Computed values

Compound  Space group  System  Functional  Remark  Result
Na6AsPS8  Pm  -2% uniaxial strain along [001]  SG4  doubtful  me* 2.39 m₀
RbKCdO2  I4mm  -3% biaxial strain in the (001) plane  DFT (r2SCAN)  -  computed minimum direct band gap 1.982 eV